Calculated properties

[PBEsol+SOC] cubic Ti₃Sn [No. 221]: softest optical mode frequency at q = 0 (negative if unstable) = 166.1 cm⁻¹
[DFT-HSE06] cubic As₃BN₄ [No. 215], in the In₃BN₄ lattice: softest optical mode frequency at q = 0 (negative if unstable) = -269.9 cm⁻¹
[PET-OMat-S (machine-learned potential)] AuSn2 [Pnnm], +4.5% biaxial strain in the (010) plane (remark: doubtful: it relaxed to a cell whose proportions differ from the given one's by over 8%): elastic strain energy = 9.837 meV atom⁻¹, average in-plane stress (σ_xx + σ_yy)/2 (tensile > 0) = 0.828 GPa
[DFT-HSE06] orthorhombic Ba₂Pd₂SiGe₅ [No. 38], [010]–[100] shear strain: +3.6% (remark: doubtful): elastic strain energy = 1.702 meV atom⁻¹